In8As3Sb5 (space group C222), uniaxial strain ε = -0.8% along [100]
functional: r²SCAN
first-shell As bond distance (max.): 3.190 Å
average lateral strain: 0.190 %

Ga3Al2AsNP3 (space group C2221), ε_biax = +0.5% in the (001) plane
functional: r²SCAN
first-shell As bond distance (max.): 2.466 Å
strain along the (001) plane normal: -0.482 %

InAl2As3 (space group Imm2), uniaxial strain ε = -1% along [001]
functional: PBEsol
first-shell As bond distance (max.): 2.634 Å
average lateral strain: 0.346 %

Al8N2P4SbAs (space group Fmm2), uniaxial strain ε = +4.5% along [001]
functional: r²SCAN
first-shell As bond distance (max.): 2.435 Å
average lateral strain: -1.342 %